Simulation summary

1. tetragonal BaAg2Au4 [No. 139]: r²SCAN quadrupole coupling size (Au) 216 MHz, highest NQR line (Au) 117 MHz
2. UFe5Si3 [P4/mmm]: r²SCAN states at the Fermi level per eV per atom of its element (U 6d) 0.57, states at the Fermi level per eV per atom of its element (U 5f) 0.62, states at the Fermi level per eV per atom of its element (Fe 3d) 0.81, states at the Fermi level per eV per atom of its element (Si 3p) 0.18
3. orthorhombic HfIrAl2 [No. 63]: r²SCAN field gradient Vzz (Hf) -28.3 ×10²¹ V/m², quadrupole coupling size (Hf) 2307 MHz, highest NQR line (Hf) 467 MHz, field gradient Vzz (Ir) 16.1 ×10²¹ V/m², field gradient's asymmetry (Ir) 0.36
4. orthorhombic BaAl4O7 [No. 62], Al self-interstitial, under the most favorable growth conditions for the defect: r2SCAN with HSE06 band edges (remark: further charges may be stable) formation energy with Fermi level in mid gap -0.97 eV
5. orthorhombic Mg5HfPt6 [No. 65]: r²SCAN field gradient Vzz (Hf) -11.0 ×10²¹ V/m², field gradient's asymmetry (Hf) 0.64, quadrupole coupling size (Hf) 895 MHz, highest NQR line (Hf) 183 MHz
6. tetragonal TiNb2Pt [No. 131]: r²SCAN field gradient Vzz (Pt) -2.69 ×10²¹ V/m², field gradient's asymmetry (Pt) 0.13
7. cubic V6PdSn [No. 200]: r²SCAN (remark: The state that began with all its spins parallel has moments of quite other sizes, and lies 22 meV per spin above this order in r2SCAN, which is far less than in the model. So its spins don't follow the model, and none of these values can be relied on) Curie Weiss temperature -97 K
8. monoclinic Bi5Ge2O12 [No. 12]: r²SCAN theoretical band gap 0.21 eV
9. tetragonal Nb3Ir2Pt [No. 123]: r²SCAN field gradient Vzz (Ir) 5.48 ×10²¹ V/m², field gradient's asymmetry (Ir) 0.00, quadrupole coupling size (Ir) 108 MHz, highest NQR line (Ir) 54.1 MHz, field gradient Vzz (Pt) -5.93 ×10²¹ V/m², field gradient's asymmetry (Pt) 0.00
10. germanium(110) [Fd-3m]/gallium phosphide (110) [F-43m] interface: r2SCAN+rVV10 (remark: this method missed its lab check) conduction offset (film less substrate) -0.42 eV; vs measured: the interface of Ge with GaP: conduction band offset 0.77 eV (GaP's edge is the higher, (110) face, amorphous Ge on GaP(110), photoemission)
11. tetragonal HgZnTe2 [No. 115], Hg self-interstitial, under the most favorable growth conditions for the defect: r2SCAN+rVV10 with HSE06 band edges (remark: further charges may be stable) formation energy with Fermi level at valence band top (charge +2) 0.54 eV
12. tetragonal La2IrZn3Ge4 [No. 115]: r²SCAN field gradient Vzz (Ir) -4.62 ×10²¹ V/m², field gradient's asymmetry (Ir) 0.00
13. tetragonal CoNi4Zn3 [No. 123]: r2SCAN+SOC magnetic anisotropy constant -0.039 MJ/m³, magnetic anisotropy energy -0.0073 meV per magnetic atom
14. orthorhombic vanadium digermanide [No. 70]: r2SCAN+SOC orbital moments (spins along b, V) 0.004 μB
15. orthorhombic Pd5Cu6Au [No. 65], 197Au Mössbauer spectrum: r²SCAN quadrupole splitting (Au) 0.02 mm/s
16. cadmium metaarsenate (10-12) [P-31m] grown on silica(001) [I-42d]: r2SCAN+rVV10 work of separation 0.85 J/m², interface dipole -0.12 eV